Formula & System & Method & Remark & Isotropic hyperfine coupling a$_{iso}$(¹H) [MHz] & ¹H hyperfine coupling tensor principal component (smallest in magnitude) [MHz] & Second-strongest principal hyperfine coupling to the hydrogen-1 nucleus [MHz] & Principal hyperfine parameter A$_{ii}$ of ¹H (largest in magnitude) [MHz] \\
\hline
amorphous InGaZnO$_4$ generated with a cooling rate of 3 K/ps & H atom (neighbours In at 2.02 Å (which has 5 O), Ga at 2.13 Å (5 O); nearest O at 2.24 and 2.34 Å) with the most spin in its sphere at interstitial H (charge 0; as H on metal; nearest metals In at 2.0 Å, Ga at 2.1 Å, Ga at 2.7 Å, Ga at 2.7 Å and In at 2.8 Å) & HSE06 on r2SCAN geometries & a learned potential made the glass; the structure isn't a minimum in HSE06; this form is never the stable one in HSE06 & 1121 & 1116 & 1120 & 1129 \\